Simulation summary

| Formula | Functional | Remark | Result |
|---|---|---|---|
| (TiO2)0.88(HfO2)0.12 glass | r2SCAN+rVV10 | a learned potential made the glass | density 4.608 g/cm3; elastic modulus 129 GPa; mean cation coordination number 5.75; mean bond length 1.960 Å; energy of formation -3.35 eV/atom |
| In13Sb56Te31 glass | r2SCAN with HSE06's shift | a learned potential made the glass | real part of the refractive index at 1550 nm 5.768 |
| amorphous Ge28Sb27Te39Se6 | r2SCAN with HSE06's shift | a learned potential made the glass | real part of the refractive index at 1550 nm 5.033 |
| (ZnO)0.535(GeO2)0.278(In2O3)0.07(SnO2)0.118 glass | DFT (r2SCAN) | a learned potential made the glass | DC dielectric constant 12.2 |